reaction Ru(C2H5)Cp(CO)2(g) + 2 CH3CH2OH(g) → Ru(s) + 2 CH3CHO(g) + 7/2 C2H4(g) + 2 CO(g)
functional: r²SCAN+rVV10//rev-vdW-DF2
remark: this method missed its lab check, putting depositions too far uphill
reaction energy without zero-point or thermal corrections: 4.81 eV
reaction free energy ΔG(T = 200 °C, p_i = 1 bar for each gas): 0.92 eV
reaction free energy ΔG(T = 300 °C, p_i = 1 bar for each gas): 0.21 eV
reaction free energy ΔG(T = 400 °C, p_i = 1 bar for each gas): -0.50 eV

oxygen vacancy in amorphous indium–gallium–zinc oxide (In:Ga:Zn atomic ratio 5:1:3), independent structural model 5 with 168 atoms
functional: HSE06 + transition-state theory with r²SCAN prefactors
remark: a learned potential made the glass; not checked against measurements
log₁₀(D / cm² s⁻¹) in charge state +2 at 100 °C: -20.0
log₁₀(D / cm² s⁻¹) in charge state +2 at 200 °C: -16.0
log₁₀(D / cm² s⁻¹) in charge state +2 at 300 °C: -13.4
log₁₀(D / cm² s⁻¹) in charge state +2 at 400 °C: -11.6